DFT results

Crystal & Method & Result \\
\hline
P4/mcc NbTe4(100) on P21/c HfO2(11-1) & r2SCAN+rVV10 & shortest interfacial contact distance 3.11 angstrom; interface dipole Δ -0.568 eV \\
P63/mmc Nd(0001) on Fddd RuAl2(111) & r2SCAN+rVV10 & shortest interfacial contact distance 2.87 angstrom; interface dipole Δ -0.987 eV \\
cubic TiN(100) deposited on cubic AlP(110) & r2SCAN+rVV10 & shortest interfacial contact distance 1.99 angstrom; interface dipole Δ -1.90 eV \\
Fm-3m Ca(100) on P4/mmm Ca3BN3(110) & r2SCAN+rVV10 & shortest interfacial contact distance 2.37 angstrom; interface dipole Δ 1.33 eV \\
tetragonal SrNb$_{4}$O$_{6}$(001) deposited on B1 MgO(100) & r2SCAN+rVV10 & shortest interfacial contact distance 2.17 angstrom; interface dipole Δ 0.206 eV \\
rhombohedral Ni$_{3}$S$_{2}$(01$\bar{1}$2) deposited on orthorhombic KCuO$_{2}$(110) & r2SCAN+rVV10 & shortest interfacial contact distance 1.81 angstrom; interface dipole Δ 1.57 eV \\
orthorhombic HfGeTe$_{4}$(010) deposited on cubic Si(100), coincidence cell 2 & r2SCAN+rVV10 & shortest interfacial contact distance 2.59 angstrom; interface dipole Δ -0.592 eV \\
cubic MgAu(110) deposited on B1 MgO(100), coincidence cell 2 & r2SCAN+rVV10 & shortest interfacial contact distance 2.13 angstrom; interface dipole Δ 1.30 eV \\
face-centered cubic Al(110) deposited on orthorhombic OsAs$_{2}$(010), coincidence cell 3 & r2SCAN+rVV10 & shortest interfacial contact distance 2.43 angstrom; interface dipole Δ -0.752 eV \\
tetragonal CuAl$_{2}$(110) deposited on monoclinic NbAs$_{2}$(001) & r2SCAN+rVV10 & shortest interfacial contact distance 2.56 angstrom; work function of CuAl$_{2}$ minus that of NbAs$_{2}$ 0.516 eV \\
orthorhombic SrSn(111) deposited on monoclinic SrAl$_{4}$O$_{7}$(110) & r2SCAN+rVV10 & shortest interfacial contact distance 2.34 angstrom; interface dipole Δ 0.780 eV \\
face-centered cubic Pd(111) deposited on hexagonal MoS$_{2}$(0001) & r2SCAN+rVV10 & shortest interfacial contact distance 2.38 angstrom; interface dipole Δ 0.212 eV \\